* BaNi2SnSb [P4/nmm], (100) surface, 4.5 Å film: r2SCAN workfunction 3.4 eV
* Hf$_4$C$_3$N [P4/mmm, #123], (110)-oriented surface, 4.6 Å film: r2SCAN (remark: doubtful) workfunction 2.7 eV